Ga3Sn5 (space group Cmmm)
functional: r2SCAN
5p-projected electron count per Sn site in the occupied bands: 2.2
centre of gravity of the occupied Sn 5p states with respect to the Fermi energy: -3.49 eV

CsKCdF<sub>4</sub> (space group I4mm, #107)
functional: r2SCAN
5p-projected electron count per Cs site in the occupied bands: 5.9
band center ε_5p − E<sub>VBM</sub> of occupied Cs states: -5.40 eV
3p-projected electron count per K site in the occupied bands: 6.0
band center ε_3p − E<sub>VBM</sub> of occupied K states: -10.98 eV
4d-projected electron count per Cd site in the occupied bands: 9.9
band center ε_4d − E<sub>VBM</sub> of occupied Cd states: -5.06 eV

TlGeAsO6 (space group P312)
functional: r2SCAN
2p-projected electron count per O site in the occupied bands: 4.9
band center ε_2p − E<sub>VBM</sub> of occupied O states: -2.38 eV

ScMgNi4 (space group F-43m)
functional: r2SCAN
3d-projected electron count per Sc site in the occupied bands: 2.1
centre of gravity of the occupied Sc 3d states with respect to the Fermi energy: -2.26 eV
3d-projected electron count per Ni site in the occupied bands: 8.9
centre of gravity of the occupied Ni 3d states with respect to the Fermi energy: -1.94 eV